First-principles data

Q: What does LAK on r2SCAN geometries give for an O atom (bonded to 2 In and 2 Ga; 3.15 Å from the defect) at interstitial H (charge -1; as a hydroxyl; nearest metals Zn at 2.6 Å, In at 2.6 Å, In at 2.7 Å, Ga at 3.0 Å and In at 3.4 Å) in a-InGaZnO$_4$ cooled at a rate of 270 × 10¹² K/s (remark: such values missed their lab check; a learned potential made the glass; metals trap two of the electrons, and in HSE06 such forms are almost never as stable as charge +1)?
A: The ¹⁷O C_Q is 2.88 MHz.